At the transition-state theory on HSE06-D3(BJ)//r²SCAN+rVV10 with a CCSD(T) cluster correction level, the reaction O-SiH3* + H2Se → O-SiH2(SeH)* + H2 (co-reactant's ligand exchange; following O-H* + SiH3(NiPr2) → O-SiH3* + HNiPr2; the grafted Si is bonded to one O of the surface) on (101)-oriented alpha-cristobalite SiO2 with a silanol number of 4.9 OH/nm2 (all single silanols) (cell area 1.63 nm²) (remark: r2SCAN+rVV10 missed its lab check on barriers) shows a log10 of the rate constant of crossing the barrier in s⁻¹ (from the adsorbed state, 300 °C) of -6.5 and a log10 of the rate constant of crossing the barrier in s⁻¹ (from the adsorbed state, 400 °C) of -4.0.
According to transition-state theory on RPBE//r²SCAN+rVV10, the reaction F* + H* → HF(g) (recombinative desorption) at facing atoms of two dimer rows (Ge-F and Ge-H) on (001)-(2×1) surface of Ge, clean away from the reaction site (2.56 nm² supercell) (remark: r2SCAN+rVV10 missed its lab check on barriers) has a log10 of the rate constant of crossing the barrier in s⁻¹ (300 °C) of 0.6, a log10 of the rate constant of crossing the barrier in s⁻¹ (400 °C) of 2.5 and a log10 of the rate constant of crossing the barrier in s⁻¹ (500 °C) of 3.9.
According to transition-state theory on rev-vdW-DF2//r²SCAN+rVV10, the reaction O-H* + GaMe3 → O-GaMe2* + CH4 (first ligand exchange) on hydroxylated monoclinic HfO2(-111), with 2.3 terminal OH, 2.3 bridging OH and 2.3 H2O per nm² (1.31 nm² cell) (remark: r2SCAN+rVV10 missed its lab check on barriers; other bonds change too) has a log10 of the rate constant of crossing the barrier in s⁻¹ (from the adsorbed state, 100 °C) of 6.2, a log10 of the rate constant of crossing the barrier in s⁻¹ (from the adsorbed state, 200 °C) of 7.7, a log10 of the rate constant of crossing the barrier in s⁻¹ (from the adsorbed state, 300 °C) of 8.7 and a log10 of the rate constant of crossing the barrier in s⁻¹ (from the adsorbed state, 400 °C) of 9.4.
At the transition-state theory on HSE06-D3(BJ)//r²SCAN+rVV10 level, the etch step (*N)2SiF2 + HF(g) + MeOH(g) → (*N)SiF3 + *NH + CH3OH(g) (HF breaking the Si-N back bond, with MeOH as the proton's relay; once the site has reacted with 1 HF; the site also has a dative bond to *NH2) on β-Si3N4(0001) with 6.0 NH2 and 6.0 NH per nm² (1.50 nm² cell) (remark: r2SCAN+rVV10 missed its lab check on barriers; a higher saddle may lie on the way; a lower path may exist) shows a log10 of the rate constant of crossing the barrier in s⁻¹ (from the adsorbed state, 25 °C) of -10.9, a log10 of the rate constant of crossing the barrier in s⁻¹ (from the adsorbed state, 250 °C) of -0.5 and a log10 of the rate constant of crossing the barrier in s⁻¹ (from the adsorbed state, 600 °C) of 5.0.
According to transition-state theory on rev-vdW-DF2//r²SCAN+rVV10, the etch step (*Si)(*SiH)Si(OH)2 + H2O(g) + H2O(g) → (*Si)Si(OH)3 + *SiH2 + H2O(g) (H2O breaking the Si-Si chain bond, with a second H2O as the proton's relay; once the site has reacted with 1 H2O) on Si(110):H (1 H per top Si) (cell area 1.25 nm²) (remark: r2SCAN+rVV10 missed its lab check on barriers) has a log10 of the rate constant of crossing the barrier in s⁻¹ (from the adsorbed state, 25 °C) of -18.0, a log10 of the rate constant of crossing the barrier in s⁻¹ (from the adsorbed state, 250 °C) of -5.6 and a log10 of the rate constant of crossing the barrier in s⁻¹ (from the adsorbed state, 600 °C) of 1.0.
At the transition-state theory on HSE06-D3(BJ)//r²SCAN+rVV10 level, the reaction O-H* + (O)2Ta(NMe2)3* → (O)3Ta(NMe2)2* + HNMe2 (later ligand exchange; following O-H* + Ta(NMe2)5 → O-Ta(NMe2)4* + HNMe2 and then O-H* + O-Ta(NMe2)4* → (O)2Ta(NMe2)3* + HNMe2; the grafted Ta is bonded to two O and one OH of the surface) on hydroxylated α-Al2O3(0001) (15.3 bridging OH nm⁻²) (cell area 1.37 nm²) (remark: r2SCAN+rVV10 missed its lab check on barriers; the products lie above the transition state) shows a log10 of the rate constant of crossing the barrier in s⁻¹ (100 °C) of 7.6, a log10 of the rate constant of crossing the barrier in s⁻¹ (200 °C) of 8.6, a log10 of the rate constant of crossing the barrier in s⁻¹ (300 °C) of 9.3 and a log10 of the rate constant of crossing the barrier in s⁻¹ (400 °C) of 9.8.
At the transition-state theory on ωB97M-V//r²SCAN+rVV10 level, the reaction O-H* + Ti(C5Me5)(OMe)3 → O-Ti(OMe)3* + C5Me5H (first ligand exchange) on hydroxylated (001) surface of anatase TiO2, bearing 4.7 terminal OH groups per square nanometre (1.28 nm² supercell) (remark: r2SCAN+rVV10 missed its lab check on barriers; a barrierless path may exist; a lower path may exist) shows a log10 of the rate constant of crossing the barrier in s⁻¹ (from the adsorbed state, 100 °C) of -8.2, a log10 of the rate constant of crossing the barrier in s⁻¹ (from the adsorbed state, 200 °C) of -3.7, a log10 of the rate constant of crossing the barrier in s⁻¹ (from the adsorbed state, 300 °C) of -0.7 and a log10 of the rate constant of crossing the barrier in s⁻¹ (from the adsorbed state, 400 °C) of 1.3.
According to transition-state theory on RPBE//r²SCAN+rVV10, the reaction AlCl3(g) + H* → AlCl2* + HCl(g) (exchange with a surface group; the molecule's Cl atom bonds to the surface group's H atom, and the rest of the molecule stays on the surface) at a surface N adatom on InN(0001) 2×2 (N adatoms, H-covered) (1.30 nm² supercell) (remark: not checked against measurements; a lower path may exist; the saddle may be that of another motion) has a log10 of the rate constant of crossing the barrier in s⁻¹ (from the adsorbed state, 400 °C) of -6.0, a log10 of the rate constant of crossing the barrier in s⁻¹ (from the adsorbed state, 550 °C) of -2.3 and a log10 of the rate constant of crossing the barrier in s⁻¹ (from the adsorbed state, 700 °C) of 0.2.
According to transition-state theory on HSE06-D3(BJ)//r²SCAN+rVV10, the reaction O-H* + SiH3(NiPr2) → O-SiH3* + HNiPr2 (first ligand exchange) on hydroxylated bixbyite Y2O3(111) with 3.1 bridging OH/nm² (1.94 nm² supercell) (remark: r2SCAN+rVV10 missed its lab check on barriers; a higher saddle may lie on the way; the products lie above the transition state) has a log10 of the rate constant of crossing the barrier in s⁻¹ (from the adsorbed state, 100 °C) of 1.3, a log10 of the rate constant of crossing the barrier in s⁻¹ (from the adsorbed state, 200 °C) of 3.6, a log10 of the rate constant of crossing the barrier in s⁻¹ (from the adsorbed state, 300 °C) of 5.1 and a log10 of the rate constant of crossing the barrier in s⁻¹ (from the adsorbed state, 400 °C) of 6.2.
According to transition-state theory on ωB97M-V//r²SCAN+rVV10, the reaction H* + H* → H2(g) (recombinative desorption) at two bonded surface atoms (Ga-H and As-H) on otherwise clean GaAs(110) under +3.0% in-plane strain (1.44 nm² supercell) (remark: r2SCAN+rVV10 missed its lab check on barriers; a higher saddle may lie on the way) has a log10 of the rate constant of crossing the barrier in s⁻¹ (400 °C) of 1.1, a log10 of the rate constant of crossing the barrier in s⁻¹ (550 °C) of 3.3 and a log10 of the rate constant of crossing the barrier in s⁻¹ (700 °C) of 4.8.
According to transition-state theory on HSE06-D3(BJ)//r²SCAN+rVV10, the reaction B(C2H5)3(g) → B(C2H5)2* + C2H5* (dissociative adsorption; B(C2H5)2 goes to the N atom and C2H5 to the Al atom) at two top atoms that face each other across a trough (bare Al and bare N) on bare AlN(10-10) (cell area 1.23 nm²) (remark: r2SCAN+rVV10 missed its lab check on barriers) has a log10 of the rate constant of crossing the barrier in s⁻¹ (from the adsorbed state, 1100 °C) of 12.1, a log10 of the rate constant of crossing the barrier in s⁻¹ (from the adsorbed state, 1350 °C) of 12.3 and a log10 of the rate constant of crossing the barrier in s⁻¹ (from the adsorbed state, 1600 °C) of 12.4.